Cu2GeTeS2 (Imm2) | hybrid DFT (HSE06) | computed smallest direct band-gap energy E_g,dir: 1.23 eV
Ca4Ir6O19 (I23), neutral O vacancy | DFT (r2SCAN) | change in total supercell magnetisation on introducing a vacancy: 0.59 Bohr magnetons